1. uncharged aqueous species [Al(OH)3(H2O)2], trigonal bipyramidal, singlet: ωB97M-V/SMD//B3LYP-D4 with no outer waters Al–OH Wiberg bond index 0.60, minimum Al–water Wiberg bond order 0.29, largest Wiberg index between aluminum and any aqua ligand 0.30